First-principles data

Crystal; Space group; System; Method; Remark; Result
4H-SiC; P6_3mc; defect pair of Cl substituting for C and H in an interstitial position (Cl_C–H_i), 4H polytype, charge +1, spin 1/2, on the quasi-cubic site of C, about C1 symmetry, nucleus: Cl with 4 Si at 2.21 to 2.51 Å, part of the defect, 2.51 Å from the atom with the most spin; r2SCAN on HSE06 geometries; the sign means little, as η is near 1; ³⁵Cl NQCC 15.4 MHz
monoclinic ZrO2; -; Cl substituting for O (Cl_O), charge 0, spin 1/2, on the O site with 3 Zr at a mean 2.09 Å, about C1 symmetry, nucleus: Cl with 3 Zr at 2.44 to 2.60 Å and 3 O at 2.64 to 2.71 Å, part of the defect, 2.44 Å from the atom with the most spin; PBEsol on HSE06 geometries; -; "³⁵Cl NQCC 10.3 MHz; Voronoi spin population of the atom 0.013 electrons"